manganese tin oxide (Mn3SnO8) (P6_3mc) / r2SCAN+U / J_s: 0.80 T
NaGaPaCl6 (P-31c) / r2SCAN+rVV10 / J_s: 0.044 T